DFT results

| Compound | Space group | System | Theory | Remark | Result |
|---|---|---|---|---|---|
| amorphous SiO2 with 4.1 OH per nm² | - | band of the bend of OH bonded to Si (mixed with the Si-O stretch of OH bonded to Si; the 2nd highest in wavenumber of 4 such; one mode per cell) at the reacting site after the step O-H* + O-MoCl4* → (O)2MoCl3* + HCl (earlier: MoCl5 binds at O-H and loses Cl as HCl), 1.5 nm² cell | r2SCAN+rVV10 | such values missed their lab check in r2SCAN+rVV10; one small patch, and a learned potential made the glass; the product may have lower forms | harmonic frequency 906 cm-1 |
| diamond cubic Si | Fd-3m | C on Si's site next to interstitial F, charge +1, C1 but nearly Cs symmetry, local vibrational mode: the 2nd highest of 4 | PBEsol at r2SCAN's lattice | - | vibrational wavenumber in the harmonic approximation using a cell with 64 sites and a single k point 618 cm-1 |